DFT results

Within rev-vdW-DF2, CdCa<sub>2</sub>C<sub>3</sub>N<sub>6</sub> in C2/m, No. 12 is found to have a formation energy per atom of -0.66 eV per atom.

Within GGA-PBE, the (11-20) surface of HfZrN2 in P-6m2 (4.8 Å film) is found to have a work function φ of 3.67 eV.